Computed values

hexagonal LuInGa (P$\bar{6}$m2) by PET-MAD-S 1.6 (machine-learned potential) -> G$_H$ 21.64 GPa, aggregate Young's modulus Y (VRH) 58.46 GPa, Poisson's ratio from the Hill-averaged bulk and shear moduli 0.351, speed of sound (longitudinal, polycrystalline) 3.176 km/s, aggregate shear-wave velocity V$_S$ 1.523 km/s, Debye temperature from elastic constants 183.8 K
Mg3Mn2HgSe6 (P3m1) by PBEsol (remark: not the ground state) -> G$_H$ 13.29 GPa, aggregate Young's modulus Y (VRH) 36.68 GPa, second-order elastic constant C$_{11}$ 71.14 GPa, second-order elastic constant C$_{12}$ 45.39 GPa, second-order elastic constant C$_{13}$ 38.48 GPa, second-order elastic constant C$_{33}$ 70.50 GPa
tetragonal PdPtSn$_4$ (P4/mmm) by MACE-MPA-0 (machine-learned potential) -> G$_H$ 21.14 GPa, aggregate Young's modulus Y (VRH) 58.13 GPa, second-order elastic constant C$_{11}$ 105.2 GPa, second-order elastic constant C$_{12}$ 73.46 GPa, second-order elastic constant C$_{13}$ 55.16 GPa, second-order elastic constant C$_{33}$ 120.2 GPa
tetragonal Ca$_2$Cu (I4/mmm) by SevenNet-0 (machine-learned potential) -> G$_H$ 14.36 GPa, aggregate Young's modulus Y (VRH) 37.34 GPa, second-order elastic constant C$_{11}$ 54.61 GPa, second-order elastic constant C$_{12}$ 21.19 GPa, second-order elastic constant C$_{13}$ 21.54 GPa, second-order elastic constant C$_{33}$ 44.42 GPa